DFT results

Within DD-RSH-CAM, Er on Bi's site in rhombohedral Bi2Te3 (R-3m) (remark: this method missed its lab check) is found to have an only stable charge state of 0.00 e. Within r2SCAN+rVV10 with HSE06 band edges, Gd on Bi's site in BiSbTe3 (P2/m) (an ordered alloy) (remark: this method missed its lab check) is found to have an only stable charge state of 0.00 e.